Computed values

formula & symmetry & system & functional & remark & surface energy [J/m2] \\
\hline
(11$\bar{2}$0)-oriented Mo$_4$GaGeC$_2$ surface & P$\bar{6}$m2 & t$_{film}$ = 7.7 Å & r2SCAN+SOC & doubtful: it includes the strain energy of another functional's geometry & 2.16 \\
(11$\bar{2}$0)-oriented BaLaAu$_4$ surface & P6/mmm & t$_{film}$ = 9.5 Å & r2SCAN meta-GGA & - & 0.86 \\
(100)-oriented EuCoGe$_3$ surface & I4mm & t$_{film}$ = 4.2 Å & MACE-MPA-0 (machine-learned potential) & - & 0.91 \\
(010)-oriented MgAgInSe$_3$ surface & Cm & t$_{film}$ = 6.4 Å & PET-OMat-S+D3(BJ) (machine-learned potential) & - & 0.53 \\
Hg2As3Br & C2/c & (100) surface, 8.0 Å film & HISS & doubtful: it includes the strain energy of another functional's geometry & 0.29 \\
(11$\bar{2}$0)-oriented LiTl$_2$GaF$_6$ surface & P$\bar{3}$m1 & t$_{film}$ = 5.9 Å & SevenNet-l3i5 (machine-learned potential) & - & 0.06 \\
(10$\bar{1}$1)-oriented Co$_3$Sn$_4$ surface & R$\bar{3}$m & t$_{film}$ = 10.3 Å & DFT (PBEsol) & - & 1.23 \\
Sn2GeSe3 & P3m1 & (11-20) surface, 8.2 Å film & PET-OMAD-S (machine-learned potential) & - & 0.28 \\
tetragonal LiAlSe2(110) & I-42d & 10.3 Å slab & DFT (PBEsol) & - & 0.54 \\
GaNbO$_4$ (gallium niobate) & Pnc2 & (010) slab, t$_{film}$ = 9.3 Å & HSE06 hybrid DFT & - & 1.32 \\
(101)-oriented Ir$_2$PdGa$_3$ surface & P4/mmm & t$_{film}$ = 5.6 Å & r2SCAN meta-GGA & - & 1.73 \\
(110)-oriented Ta$_5$Fe surface & P4/mmm & t$_{film}$ = 9.0 Å & HSE06 hybrid DFT & doubtful: it includes the strain energy of another functional's geometry & 2.66 \\
(100)-oriented VW surface & Cmmm & t$_{film}$ = 7.7 Å & WC & doubtful: it includes the strain energy of another functional's geometry & 3.88 \\
(010)-oriented MgCd$_2$S$_3$ surface & Cmc2$_1$ & t$_{film}$ = 7.1 Å & r2SCAN+rVV10+SOC & doubtful: it includes the strain energy of another functional's geometry & 0.57 \\
Mg3RhCu2 & P4/mmm & (110) surface, 6.6 Å film & PET-OMAD-S (machine-learned potential) & - & 1.25 \\
(001)-oriented V$_2$MoO$_6$ surface & P4$_2$/mnm & t$_{film}$ = 12.3 Å & DFT (PBEsol) & doubtful & 1.37 \\
Hf2TaNi & P4/mmm & (110) surface, 13.2 Å film & rev-vdW-DF2 & doubtful: it includes the strain energy of another functional's geometry & 2.10 \\
(001)-oriented Au$_2$Ag$_3$In$_2$ surface & C2/m & t$_{film}$ = 13.1 Å & r2SCAN meta-GGA & - & 0.75 \\
Y2ZnIn & P4/mmm & (110) surface, 7.6 Å film & DFT-LDA & doubtful: it includes the strain energy of another functional's geometry & 1.21 \\
Si$_2$C (disilicon carbide) & I$\bar{4}$m2 & (100) slab, t$_{film}$ = 4.9 Å & MACE-MPA-0 (machine-learned potential) & - & 1.67 \\
(11$\bar{2}$0)-oriented NaLi$_2$LaP$_2$ surface & P$\bar{3}$m1 & t$_{film}$ = 6.4 Å & DFT (PBEsol) & - & 1.00 \\
(100)-oriented LaRuSn$_3$ surface & I4mm & t$_{film}$ = 7.1 Å & PET-OMat-S (machine-learned potential) & - & 0.83 \\
(100)-oriented Ba$_2$LaRh surface & P4/nmm & t$_{film}$ = 6.1 Å & PET-OMat-S (machine-learned potential) & - & 0.45 \\
(001)-oriented RhPt$_8$Al$_2$ surface & C2/m & t$_{film}$ = 5.9 Å & DFT (PBEsol) & - & 1.99 \\